Calculated properties

formula & symmetry & theory & long-wave birefringence by independent particles on HSE06's bands & long-wave refractive index by independent particles on HSE06's bands \\
\hline
Mg2HgCdS4 & I-42m & HSE06 with independent particles, at long wavelengths & 0.002 & 2.17 \\